Q: What does CCSD(T)//ωB97X-D3(BJ) give for the gas-phase dissociative electron attachment e⁻ + BMe2(OiPr) → BMe2⁻ + OiPr (remark: not checked against measurements)?
A: The thermochemical threshold energy at 0 K is 5.82 eV.

Task: estimate the CCSD(T)//ωB97X-D3(BJ) result for the gas-phase dissociative electron attachment e⁻ + GeMeEt → GeEt⁻ + CH3 (remark: not checked against measurements).
Answer: thermochemical threshold energy at 0 K 1.85 eV

Q: What does r2SCAN-D4//ωB97X-D3(BJ) give for the gas-phase dissociative ionization e⁻ + Hf(OEt)3 → Hf(OEt)2⁺ + OEt + 2 e⁻ (remark: not checked against measurements; a structure keeps a stray imaginary mode)?
A: The thermochemical threshold energy at 0 K is 10.81 eV.

Q: What does B2GP-PLYP-D3(BJ)//ωB97X-D3(BJ) give for Ir(PF₃)₃⁺ formation from gas-phase IrH(PF₃)₃ (e⁻ + IrH(PF₃)₃ → Ir(PF₃)₃⁺ + H + 2e⁻) (remark: not checked against measurements)?
A: The thermochemical threshold energy at 0 K is 10.93 eV.

Task: estimate the PBE0-D3(BJ)//ωB97X-D3(BJ) result for the gas-phase ion-pair formation e⁻ + Pt(MeCp)Me3 → PtMe3⁺ + MeCp⁻ + e⁻ (remark: not checked against measurements).
Answer: thermochemical threshold energy at 0 K 8.10 eV

Q: What does r2SCAN-D4//ωB97X-D3(BJ) give for the gas-phase dissociative electron attachment e⁻ + Ta(NtBu)(NEt2)2 → Ta(NtBu)(NEt2) + NEt2⁻ (remark: not checked against measurements)?
A: The thermochemical threshold energy at 0 K is 3.32 eV.

Q: What does B2GP-PLYP-D3(BJ)//ωB97X-D3(BJ) give for WFCl₂⁺ formation from gas-phase WFCl₃ (e⁻ + WFCl₃ → WFCl₂⁺ + Cl + 2e⁻) (remark: not checked against measurements; a ground state's spin is unsure)?
A: The thermochemical threshold energy at 0 K is 12.06 eV.

Task: estimate the r2SCAN-D4//ωB97X-D3(BJ) result for the gas-phase dissociative ionization e⁻ + SiHMe(OEt) → SiHMe + OEt⁺ (rearranged) + 2 e⁻ (remark: not checked against measurements).
Answer: thermochemical threshold energy at 0 K 10.29 eV

Task: estimate the B2GP-PLYP-D3(BJ)//ωB97X-D3(BJ) result for dissociative electron attachment to gas-phase SiH₂F yielding F⁻ and SiH₂ (remark: not checked against measurements).
Answer: thermochemical threshold energy at 0 K 2.08 eV

Task: estimate the CCSD(T)//ωB97X-D3(BJ) result for the gas-phase dissociative ionization e⁻ + c-C4H8 → C4H7⁺ (SMILES [CH]1CCC1) + H + 2 e⁻ (parent molecule: cyclobutane).
Answer: thermochemical threshold energy at 0 K 11.14 eV

Q: What does ωB97M-V//ωB97X-D3(BJ) give for the gas-phase dissociative electron attachment e⁻ + CH3C≡CH → C2H⁻ + CH3 (parent molecule: propyne) (remark: not checked against measurements)?
A: The thermochemical threshold energy at 0 K is 2.43 eV.

Task: estimate the r2SCAN-D4//ωB97X-D3(BJ) result for the gas-phase ion-pair formation e⁻ + MoCpH → MoCp⁺ + H⁻ + e⁻ (remark: not checked against measurements; a ground state's spin is unsure).
Answer: thermochemical threshold energy at 0 K 8.23 eV

Task: estimate the CCSD(T)//ωB97X-D3(BJ) result for the gas-phase ion-pair formation e⁻ + GeN → Ge⁻ + N⁺ + e⁻ (parent molecule: germanium mononitride) (remark: not checked against measurements).
Answer: thermochemical threshold energy at 0 K 16.66 eV

Q: What does ωB97M-V//ωB97X-D3(BJ) give for the gas-phase ion-pair formation e⁻ + ZrCpBr → ZrBr⁺ + Cp⁻ + e⁻ (remark: not checked against measurements)?
A: The thermochemical threshold energy at 0 K is 9.72 eV.

Task: estimate the B2GP-PLYP-D3(BJ)//ωB97X-D3(BJ) result for the gas-phase dissociative electron attachment e⁻ + ZnMe(NEtMe) → ZnMe + NEtMe⁻ (remark: not checked against measurements).
Answer: thermochemical threshold energy at 0 K 2.45 eV

Q: What does ωB97M-V//ωB97X-D3(BJ) give for the gas-phase dissociative electron attachment e⁻ + GeH2Et → GeH2 + C2H5⁻ (remark: not checked against measurements)?
A: The thermochemical threshold energy at 0 K is 2.17 eV.

Q: What does PBE0-D3(BJ)//ωB97X-D3(BJ) give for Si(NH₂)⁺ formation from gas-phase SiCl(NH₂) (e⁻ + SiCl(NH₂) → Si(NH₂)⁺ + Cl + 2e⁻) (remark: not checked against measurements)?
A: The thermochemical threshold energy at 0 K is 11.42 eV.

Task: estimate the CCSD(T)//ωB97X-D3(BJ) result for the gas-phase ion-pair formation e⁻ + RhCl(CO)2 → Rh(CO)2⁺ + Cl⁻ + e⁻ (remark: not checked against measurements; a ground state's spin is unsure).
Answer: thermochemical threshold energy at 0 K 8.00 eV

Task: estimate the r2SCAN-D4//ωB97X-D3(BJ) result for the gas-phase ion-pair formation e⁻ + Rh(hfac)(C2H4)2 → Rh(hfac)(C2H4)⁻ + C2H4⁺ + e⁻ (hfac: hexafluoroacetylacetonato) (remark: not checked against measurements).
Answer: thermochemical threshold energy at 0 K 10.14 eV

Q: What does PBE0-D3(BJ)//ωB97X-D3(BJ) give for the gas-phase dissociative ionization e⁻ + ZnEt(NCO) → Zn(NCO)⁺ + C2H5 + 2 e⁻ (remark: not checked against measurements)?
A: The thermochemical threshold energy at 0 K is 11.87 eV.

Q: What does ωB97M-V//ωB97X-D3(BJ) give for the InCl + O⁺ + 2e⁻ channel in the electron ionization of gas-phase InOCl (remark: not checked against measurements)?
A: The thermochemical threshold energy at 0 K is 15.86 eV.

Task: estimate the PBE0-D3(BJ)//ωB97X-D3(BJ) result for the gas-phase dissociative electron attachment e⁻ + ScCp3 → ScCp2⁻ + Cp (remark: not checked against measurements; a ground state's spin is unsure).
Answer: thermochemical threshold energy at 0 K 2.82 eV

Task: estimate the B2GP-PLYP-D3(BJ)//ωB97X-D3(BJ) result for the gas-phase ion-pair formation e⁻ + ScCl3(NCMe) → ScCl3⁻ + MeCN⁺ + e⁻ (NCMe: acetonitrile) (remark: not checked against measurements).
Answer: thermochemical threshold energy at 0 K 11.74 eV

Q: What does CCSD(T)//ωB97X-D3(BJ) give for LaCl(NCO)⁺ formation from gas-phase LaCl₂(NCO) (e⁻ + LaCl₂(NCO) → LaCl(NCO)⁺ + Cl + 2e⁻) (remark: not checked against measurements)?
A: The thermochemical threshold energy at 0 K is 11.10 eV.